Relaxed structures from a DFT study of a free-standing (001) film of 6 cation layers cut from tetragonal (P42/nmc) ZrO2; indexed on a 3.6 × 3.6 × 5.2 Å cell, bare

They can include metastable forms, forms that only their symmetry keeps from distorting, and reference structures, such as a clean host or a free molecule. Many lattices were held, and may come from another functional. Learned potentials proposed many of the starting structures, and made any amorphous part.

A film (24 O and 12 Zr atoms), relaxed in r2SCAN+rVV10:
36
Lattice="5.0837 0 0 0 5.0837 0 0 0 29.5" pbc="T T F"
O 2.875 1.126 7.013
O 0.507 3.636 7.218
Zr 4.12 2.382 7.925
Zr 1.705 4.958 8.127
O 0.282 1.137 8.776
O 3.232 3.841 9.063
O 2.93 1.317 9.641
O 0.825 4.015 9.968
Zr 4.382 0.184 10.557
Zr 2.074 2.736 10.886
O 0.562 1.466 11.448
O 3.618 3.807 11.848
O 3.234 1.249 12.273
O 1.206 3.609 12.684
Zr 4.75 2.34 13.227
Zr 2.477 4.884 13.591
O 0.94 1.065 14.124
O 4.01 3.804 14.557
O 3.613 1.28 14.943
O 1.6 4.019 15.376
Zr 0.062 0.2 15.909
Zr 2.874 2.744 16.273
O 1.334 1.475 16.815
O 4.389 3.835 17.226
O 4.005 1.277 17.652
O 1.977 3.618 18.051
Zr 0.466 2.348 18.614
Zr 3.241 4.9 18.943
O 1.715 1.069 19.532
O 4.693 3.767 19.859
O 4.391 1.243 20.437
O 2.258 3.947 20.724
Zr 0.835 0.126 21.373
Zr 3.503 2.702 21.575
O 2.033 1.448 22.282
O 4.748 3.958 22.487
